{"compound": "SiO2(101) (α-cristobalite, 4.9 single silanols/nm²)", "system": "band of the Si-O stretch of O bonded to Ru and Si (one mode per cell) at the reacting site after the step O-H* + Ru(EtCp)(dmpd) → O-Ru(EtCp)* + Hdmpd (dmpd = 2,4-dimethylpentadienyl), 1.6 nm² surface cell", "method": "PBEsol", "remark": "not checked against measurements; the product may have lower forms; rough, from few k-points", "in-plane infrared intensity Ix + Iy per cell [km/mol]": 30}
{"compound": "Cl:Si(001)-2×1", "system": "band of the Si-Cl stretch of Cl bonded to Si (one mode per cell) at the reacting site before the step SiCl2(g) + Cl* → SiCl3* (at a surface Si atom), 2.4 nm² surface cell", "method": "rev-vdW-DF2", "remark": "not checked against measurements", "infrared intensity per cell for polarization perpendicular to the surface [km/mol]": 12}